crystal	space group	functional	result
C4H6N8O4	Fdd2	r2SCAN+rVV10	electron effective mass m_e* along the b direction 7.2 m₀; a-axis electron effective mass 9.4 m₀; electron effective mass along [001] 13 m₀
Ac1 Fe2 O8 Pa1	I-4m2	r2SCAN+U	electron eff. mass (ab plane) 1.5 m₀
Ba3MoO6	P21/c	DFT-r2SCAN	electron effective mass m_e* along the b direction 0.80 m₀; m_e* at 17° from a 0.86 m₀; electron mass 17° off the ab-plane normal 1.5 m₀
Br2 Cl2 Cs2 Pt1	Pmm2	r2SCAN+rVV10	electron effective mass m_e* along the b direction 0.66 m₀; electron effective mass along [001] 0.69 m₀; a-axis electron effective mass 15 m₀
C8H16N2O6Zn	P21/c	r2SCAN+rVV10	electron effective mass at 11° from the c axis 4.3 m₀; electron effective mass m_e* along the b direction 6.2 m₀; electron effective mass m* along a direction tilted 11° from the reciprocal axis a* 6.8 m₀
Cl8 V3	C2/m	r2SCAN+U+rVV10	electron effective mass m_e* along the b direction 4.2 m₀; a-axis electron effective mass 5.5 m₀
Ca1 Sc2 Te4	Imma	r2SCAN+rVV10	electron effective mass m_e* along the b direction 0.29 m₀; a-axis electron effective mass 0.36 m₀; electron effective mass along [001] 2.0 m₀
NaMgAlH6	P42nm	DFT-r2SCAN	electron eff. mass (ab plane) 0.41 m₀; electron effective mass along [001] 0.40 m₀
hexagonal CsCuCl3	P6122	r2SCAN+rVV10	electron eff. mass (ab plane) 21 m₀; electron effective mass along [001] 11 m₀
O6 Rh1 Sr1 Y2	P21/c	DFT-r2SCAN	electron effective mass m_e* along the b direction 14 m₀; electron effective mass m* along a direction tilted 7° from the reciprocal axis a* 32 m₀
CH6F6N3P	R-3m	r2SCAN+rVV10	electron eff. mass (ab plane) 0.68 m₀; electron effective mass along [001] 1.0 m₀
Ba3MgPa2O9	P-3m1	DFT-r2SCAN	electron eff. mass (ab plane) 16 m₀; electron effective mass along [001] 8.9 m₀
Ba1 Sn1 Te4 Tl2	I-42m	r2SCAN+rVV10	electron eff. mass (ab plane) 0.71 m₀; electron effective mass along [001] 0.76 m₀
RbNaFe2I8	P-3	r2SCAN+U+rVV10	electron eff. mass (ab plane) 9.8 m₀; electron effective mass along [001] 35 m₀
At1 Br2 Y2	C2/m	r2SCAN+rVV10	electron effective mass m_e* along the b direction 1.1 m₀; electron mass 24° off the ab-plane normal 4.5 m₀; electron effective mass along a direction 2° from [10−1] 11 m₀
Cl2 Ge1 I2 Rb2	I4/mmm	r2SCAN+rVV10	electron eff. mass (ab plane) 0.23 m₀; electron effective mass along [001] 4.1 m₀